* (101̄)-oriented TlSeS surface in C2: r2SCAN+rVV10 surface formation energy 0.29 J/m2
* NaGaTe2 in I4/mcm, (211) surface: r2SCAN+rVV10 surface formation energy 0.36 J/m2
* tetraarsenic trisulfide (As₄S₃) in Pnma, (111) surface: r2SCAN+rVV10 surface formation energy 0.15 J/m2
* sodium chloride (NaCl) in P6₃/mmc, (101̄0) surface: DFT (r2SCAN) surface formation energy 0.18 J/m2 [experiment: NaCl (phase not stated): surface energy = 0.3 J/m² (single crystal, 77 K, fracture surface energy, in liquid nitrogen)]
* RbKSiO3 in Ama2, (001) surface: DFT (r2SCAN) surface formation energy 0.26 J/m2
* Mg3Al in P63/mmc, (30-31) surface: DFT (r2SCAN) surface formation energy 0.73 J/m2
* (111)-oriented Sr₂CuO₂Se surface in P4/mmm: DFT (r2SCAN) surface formation energy 0.87 J/m2
* ZrPd15In4 in P4/mmm, (115) surface: DFT (r2SCAN) surface formation energy 1.37 J/m2
* Mn2CoAl2B2 in Cmmm, (010) surface: DFT (r2SCAN) surface formation energy 1.90 J/m2
* (0001)-oriented NaCaP surface in P6̄2m: DFT (r2SCAN) (remark: perhaps lowered by a distortion) surface formation energy 0.83 J/m2
* (112̄0)-oriented 2H-aluminum nitride surface: DFT (r2SCAN) surface formation energy 2.51 J/m2
* lithium hexahydroxostannate (Li₂Sn(OH)₆) in P2₁/c, (011) surface: DFT (r2SCAN) surface formation energy 0.37 J/m2
* (001)-oriented GdCoC surface in P4₂/mmc: DFT (r2SCAN) surface formation energy 1.99 J/m2
* (103)-oriented BaLaMgRuO₆ surface in I4̄: DFT (r2SCAN) surface formation energy 1.35 J/m2
* (100)-oriented Ca₂P₂Se₆ surface in P2₁/c: DFT (r2SCAN) surface formation energy 0.25 J/m2
* (131)-oriented V₃Mo₂B₆ surface in Cmmm: DFT (r2SCAN) surface formation energy 2.88 J/m2
* Ba3HfTa4O15 in Pc, (110) surface: DFT (r2SCAN) surface formation energy 1.18 J/m2
* L10 FeNi in P4/mmm, (201) surface: DFT (r2SCAN) surface formation energy 2.56 J/m2
* (001)-oriented TiVN surface in P4/nmm: DFT (r2SCAN) surface formation energy 1.84 J/m2
* (010)-oriented Cs₃Co₂F₉ surface in C2/c: DFT (r2SCAN) surface formation energy 0.23 J/m2
* phosphorus oxybromide (POBr₃) in Pnma, (210) surface: r2SCAN+rVV10 surface formation energy 0.13 J/m2
* (0001)-oriented Fe₂Ni surface in P3̄m1: DFT (r2SCAN) surface formation energy 2.25 J/m2
* (110)-oriented YMoFe₁₁ surface in Imm2: DFT (r2SCAN) surface formation energy 2.28 J/m2
* (133̄)-oriented Mg₃Se₂S surface in Cc: DFT (r2SCAN) surface formation energy 0.58 J/m2